DFT results

β-Si3N4, S_N defect, charge -3, on the N site with 3 Si at 1.73 to 1.74 Å, atom: N with 3 Si at 1.70 to 1.98 Å, 2.9 Å from the defect by r2SCAN ΔSCF (remark: such values missed their lab check) → ΔEB(N 1s) relative to the same site in the perfect lattice -2.54 eV, N 1s XPS chemical shift vs. the mean of all nitrogen sites in the defect-free crystal -2.43 eV, initial-state component of the nitrogen 1s XPS chemical shift, referenced to the same crystallographic site in the defect-free host -2.19 eV, final-state contribution to the N 1s core-level shift relative to the same site in the perfect crystal -0.35 eV
silanol-terminated SiO2 (α-cristobalite, (101) face) with 4.9 single ≡Si–OH sites per nm², N atom (in C9H24HfN3; bonded to 2 C and Hf; one of 3 alike) of the adsorbed product of the step O-H* + Hf(NEtMe)4 → O-Hf(NEtMe)3* + HNEtMe, adsorption density 0.61 nm⁻² by PBEsol ΔSCF on r2SCAN+rVV10 geometries (remark: not checked against measurements; the product may have lower forms) → change in N 1s binding energy from its value for N bonded to 2 C and one Hf in tetrakis(ethylmethylamido)hafnium(IV) vapour 0.17 eV
wurtzite AlN, H_i-Ge_Al pair, charge 0, atom: N with 3 Al at 1.87 to 1.95 Å and 1 Ge at 1.90 Å, 1.9 Å from the defect by r2SCAN ΔSCF (remark: such values missed their lab check) → change in nitrogen 1s binding energy from its perfect-crystal value 0.20 eV, initial-state contribution to the N 1s core-level shift relative to the perfect crystal 0.42 eV, final-state contribution to the N 1s core-level shift relative to the perfect crystal -0.22 eV
fully strained Al0.25Ga0.75N on (0001) GaN, N atom (bonded to 1 Al at 1.89 Å and 3 Ga at 1.95 Å; 5.1 Å from the defect's centre; 4.2 Å into the Al0.25Ga0.75N from the interface at the N face (000-1) of GaN) at an N vacancy (charge 0; spin moment 1 μB; 0.9 Å into the GaN from the interface at the N face (000-1) of GaN) in a stack by r2SCAN ΔSCF on HSE06 geometries (remark: atoms' shifts narrowly missed their lab check; one small model of the interface; the alloy is an ordered stand-in; the mean of any spin-split line) → ΔEB(N 1s) relative to the same atom in the defect-free system 0.04 eV
amorphous InGaZnO4 with a surface OH density of 6.9 nm⁻², N atom (bonded to 2 C and Si; accepting an H bond from O) of intact adsorbed SiMe2(NMe2)2, adsorption density 0.86 nm⁻² by HSE06 ΔSCF on r2SCAN+rVV10 geometries (remark: not checked against measurements; one small patch, and a learned potential made the glass; the surface is metastable, as it has a lower form; a bond of the surface opens) → N 1s core-electron binding energy shift (ΔCEBE) from N with 2 C and one Si as bonded neighbors in an isolated Me2Si(NMe2)2 molecule 0.14 eV
bare (110)-oriented molybdenum surface, N atom (bonded to 2 C and Ti, and to Mo of the surface; one of 3 alike) of intact adsorbed Ti(NMe2)4, adsorption density 0.89 nm⁻² by RPBE ΔSCF on r2SCAN+rVV10 geometries (remark: not checked against measurements) → N 1s core-level shift (CLS) from N bonded to 2 C and one Ti in an isolated TDMAT molecule, referred to the vacuum level by adding the adsorbate-free slab's work function 0.32 eV
NiSi(010) (clean surface, Pnma indexing, b = shortest axis), N atom (bonded to H and 2 C, and to Si of the surface) of intact adsorbed HNMe2, adsorption density 0.89 nm⁻² by r2SCAN ΔSCF on r2SCAN+rVV10 geometries (remark: not checked against measurements; the thin slab distorts; the surface is metastable, as it has a lower form) → core-level N 1s binding-energy shift (relative to N bonded to H and 2 C in gaseous HNMe2, after adding the adsorbate-free surface's work function) 0.90 eV, initial-state part of the N 1s shift (relative to N bonded to H and 2 C in gaseous HNMe2, after adding the adsorbate-free surface's work function) 3.88 eV, final-state (screening) part of the N 1s shift (relative to N bonded to H and 2 C in gaseous HNMe2, after adding the adsorbate-free surface's work function) -2.98 eV
SiO2 on the Si3N4 substrate, N atom (bonded to 2 Si at 1.62 to 1.65 Å with an angle of 140°; 3.2 Å from the defect's centre; 2.5 Å into the amorphous Si3N4 from the interface) at a Si dangling bond (backed by two N and one O) (charge -1; 0.2 Å into the amorphous Si3N4 from the interface) in a stack by r2SCAN ΔSCF on HSE06 geometries (remark: atoms' shifts narrowly missed their lab check; one small model of the interface) → ΔEB(N 1s) relative to the same atom in the defect-free system -2.50 eV
Si3N4 on the polar faces of Al0.25Ga0.75N, N atom (bonded to 1 Al at 1.89 Å and 3 Ga at 1.95 to 1.96 Å; 5.9 Å into the Al0.25Ga0.75N from the interface at the N face (000-1) of Al0.25Ga0.75N) in a stack by HSE06 ΔSCF (remark: atoms' shifts narrowly missed their lab check; one small model of the interface) → N 1s XPS peak shift toward higher binding energy from the average position inside the Al0.25Ga0.75N -0.01 eV
baddeleyite-type HfO2, H_i-N_O pair, charge +2, on the O site with 3 Hf at 2.04 to 2.14 Å, atom: N with 1 H at 1.02 Å, 1 O at 1.49 Å and 2 Hf at 2.17 to 2.27 Å, part of the defect by r2SCAN ΔSCF (remark: such values missed their lab check) → N 1s binding energy minus that of nitrogen substituting for oxygen in charge state -1 4.77 eV, initial-state contribution to the N 1s core-level shift relative to substitutional N on the O site in charge state -1 4.01 eV, final-state contribution to the N 1s core-level shift relative to N on the O site in charge state -1 0.76 eV
bare (0001)-oriented ruthenium surface, N atom (bonded to C and N, and to Ru of the surface) of intact adsorbed 1,2,4-triazole, adsorption density 0.99 nm⁻² by RPBE ΔSCF on r2SCAN+rVV10 geometries (remark: not checked against measurements) → core-level N 1s binding-energy shift (relative to N bonded to C and N in gaseous triazole, after adding the adsorbate-free surface's work function) -1.96 eV
H/4H-SiC(0001) (1 ML, atop Si), N atom (in N2, which has no bond to the surface; bonded to N; accepting an H bond from O; one of 2 alike) of reacted N2O (split into N2 (with no bond to the surface) and OH (with H from the slab, on Si)), adsorption density 1.02 nm⁻² by HSE06 ΔSCF on r2SCAN+rVV10 geometries (remark: not checked against measurements; other products may be lower; less sure, as electrons probably drifted into a level that the hole pulls down; a charge-transfer final state, so the main line may lie higher) → ΔEB(N 1s) relative to N-bound N in N2O gas -0.84 eV
hydroxylated α-Al2O3(0001) slab carrying 15.3 bridging OH groups per square nanometer of surface, N atom (bonded to 2 C and Zr; accepting an H bond from O; one of 3 alike) of intact adsorbed Zr(NMe2)4, adsorption density 0.73 nm⁻² by r2SCAN ΔSCF on r2SCAN+rVV10 geometries (remark: not checked against measurements) → N 1s core-level shift relative to N bonded to 2 C and Zr in gas-phase Zr(NMe2)4 -0.91 eV, initial-state term of the N 1s BE shift against N bonded to 2 C and Zr in tetrakis(dimethylamido)zirconium(IV) vapour -0.17 eV, final-state (screening) part of the N 1s shift (relative to N bonded to 2 C and Zr in gaseous Zr(NMe2)4) -0.74 eV
clean (100) surface of silicon with p(2×2) ordering of buckled dimers, N atom (bonded to 2 H and C, and to Si of the surface) of intact adsorbed aniline, adsorption density 0.85 nm⁻² by r2SCAN ΔSCF on r2SCAN+rVV10 geometries (remark: not checked against measurements) → N 1s core-level shift with respect to N bound to 2 H and C in gaseous aniline 1.29 eV, initial-state part of the N 1s shift (relative to N bonded to 2 H and C in gaseous aniline) 3.57 eV, final-state (screening) part of the N 1s shift (relative to N bonded to 2 H and C in gaseous aniline) -2.28 eV
zinc-blende BN, Ti_B defect, charge +1, atom: N with 3 B at 1.55 Å and 1 Ti at 1.81 Å, 1.8 Å from the defect by PBEsol ΔSCF on r2SCAN geometries (remark: such values missed their lab check) → change in nitrogen 1s binding energy from its perfect-crystal value 0.24 eV
Al2O3/GaN(0001) stack, N atom (bonded to 1 H at 1.02 Å and 3 Ga at 1.95 Å; 1.1 Å into the GaN from the interface at the N face (000-1) of GaN) in a stack by HSE06 ΔSCF (remark: atoms' shifts narrowly missed their lab check; one small model of the interface; the glass has partly ordered) → N 1s XPS peak shift toward higher binding energy from the average position inside the GaN 0.91 eV
wurtzite GaN, Ge_Ga-F_N pair, charge +1, atom: N with 3 Ga at 1.94 to 1.97 Å and 1 Ge at 1.98 Å, 2.0 Å from the defect by r2SCAN ΔSCF (remark: such values missed their lab check) → change in nitrogen 1s binding energy from its perfect-crystal value 0.35 eV, initial-state contribution to the N 1s core-level shift relative to the perfect crystal 0.50 eV, final-state contribution to the N 1s core-level shift relative to the perfect crystal -0.15 eV
bare TiN(100), N atom (bonded to 3 Si, and to Ti of the surface) of intact adsorbed trisilylamine, coverage 0.86 per nm² by RPBE ΔSCF on r2SCAN+rVV10 geometries (remark: not checked against measurements; at best metastable, as a reacted form is lower) → XPS chemical shift of N 1s vs. N bonded to 3 Si in SiH3(NSi2H6)(g) (adsorbate-free surface work function added) -2.19 eV
Si3N4 on GaN(1-100), N atom (bonded to 1 Si at 1.80 Å and 3 Ga at 1.95 to 1.99 Å; 0.7 Å into the GaN from the interface) in a stack by PBEsol ΔSCF on HSE06 geometries (remark: atoms' shifts narrowly missed their lab check; one small model of the interface) → N 1s XPS peak shift toward higher binding energy from the average position inside the GaN 0.37 eV, initial-state N 1s CLS (vs. GaN interior average) 0.17 eV, ΔBE(N 1s) from final-state screening (vs. GaN interior average) 0.20 eV